DFT results

[DFT (r2SCAN)] V3Mn2Fe (110) surface in P4/mmm, 8.0 Å slab (remark: doubtful): workfunction = 4.5 eV
[HSE06+D3] SiTe in Cmc21, sheet, 1 layer: cleavage energy = 0.2 J/m^2
[hybrid DFT (HSE06)] ZrPdAg in P63/mmc, Zr_Pd^{0}, 36 atoms/cell: density of electronic states g(E) within roughly 0.4 eV on either side of the Fermi level = 0.608 states/eV per atom
[AM05] Mo2Mn3Co in R-3m: computed band-gap energy = 0.0 eV